Calculated properties

Task: estimate the r2SCAN meta-GGA result for Ag at the Σ9 (114)[1-10] symmetric tilt grain boundary in bcc Mo (substituting for Mo, 2.37 solute atoms per nm²).
Answer: shortest Ag-Mo distance 2.79 Å, Bader charge of the Ag solute -0.32 e and expansion normal to the boundary, relative to the clean one 0.07 Å